Calculated properties

* α-cristobalite SiO2(101) surface with 4.9 single silanol groups per nm², band of the O-H stretch of OH bonded to Si (one mode per cell) at the reacting site before the step O-SiMe3* + SiH(NMe2)3 → O-SiH(NMe2)2* + SiMe3(NMe2) (earlier: SiMe3(NMe2) binds at O-H and loses NMe2 as HNMe2), 1.6 nm² cell: r2SCAN+rVV10 (remark: such values missed their lab check in r2SCAN+rVV10) harmonic frequency 3783 cm^-1, fundamental frequency in the Morse oscillator model 3595 cm^-1, harmonic frequency with H replaced by D 2755 cm^-1